Calculated properties

We ran LDA on CoAuSn4 (P4/mmm) and found that its D(E) averaged from about 0.4 eV below to about 0.4 eV above E_F is 0.522 states/eV per atom. When La2Rh4ZnIn5 (Cmmm) is calculated with HSE06 (remark: doubtful), the D(E) averaged from about 0.4 eV below to about 0.4 eV above E_F is 0.494 states/eV per atom. We ran PBEsol on CaHfNb2B8 (Immm) and found that its D(E) averaged from about 0.4 eV below to about 0.4 eV above E_F is 0.153 states/eV per atom, its G_Hill is 232.9 GPa, its Hill-averaged Young's modulus is 528.8 GPa, its ν_H is 0.135, its longitudinal wave velocity of the polycrystalline aggregate is 8.883 km/s and its transverse elastic wave velocity in the polycrystal is 5.770 km/s. When HfZrTiN3 (C2) is calculated with r2SCAN+SOC, the D(E) averaged from about 0.4 eV below to about 0.4 eV above E_F is 0.384 states/eV per atom. We ran PBEsol on Nb2Mo3Si (Cmmm) and found that its D(E) averaged from about 0.4 eV below to about 0.4 eV above E_F is 0.754 states/eV per atom, its G_Hill is 78.35 GPa, its Hill-averaged Young's modulus is 211.1 GPa, its maximum zone-centre phonon frequency ω_max of the modelled cell is 306.7 cm-1, its alloy formation enthalpy from the Cmmm parent compounds Nb5Si and Mo5Si is -41.62 meV per atom and its ν_H is 0.347. We ran PBEsol on Sn5GeSi3C3 (Cm) (remark: doubtful: it relaxed to a cell whose proportions differ from the given one's by over 8%) and found that its D(E) averaged from about 0.4 eV below to about 0.4 eV above E_F is 0.136 states/eV per atom, its G_Hill is 45.51 GPa, its Hill-averaged Young's modulus is 115.6 GPa, its maximum zone-centre phonon frequency ω_max of the modelled cell is 574.6 cm-1, its alloy formation enthalpy from the R3m parent compounds Ge2SiC and Sn2SiC is -40.24 meV per atom and its ν_H is 0.270. When Y3PdAg2 (C2/m) is calculated with WC, the D(E) averaged from about 0.4 eV below to about 0.4 eV above E_F is 0.732 states/eV per atom. We ran PBEsol on Ca2Mg4Pd3Pt (Amm2) and found that its D(E) averaged from about 0.4 eV below to about 0.4 eV above E_F is 0.364 states/eV per atom, its G_Hill is 23.88 GPa, its Hill-averaged Young's modulus is 64.23 GPa, its maximum zone-centre phonon frequency ω_max of the modelled cell is 335.1 cm-1, its alloy formation enthalpy from the I4/mmm parent compounds CaMg2Pt2 and CaMg2Pd2 is -0.902 meV per atom and its ν_H is 0.345. We ran AM05 on AgS (C2/m) and found that its D(E) averaged from about 0.4 eV below to about 0.4 eV above E_F is 0.349 states/eV per atom. When TiVRhGa (F-43m) is calculated with LDA, the D(E) averaged from about 0.4 eV below to about 0.4 eV above E_F is 0.575 states/eV per atom, the DOS spin polarization near E_F is -32.33 % and the largest atomic spin magnetic moment is 2.067 Bohr magnetons. We ran optB86b-vdW on HfTiSnPtSe8 (P2/m) and found that its D(E) averaged from about 0.4 eV below to about 0.4 eV above E_F is 0.304 states/eV per atom. When WTiC2 (P-6) is calculated with HSE06, the D(E) averaged from about 0.4 eV below to about 0.4 eV above E_F is 0.360 states/eV per atom.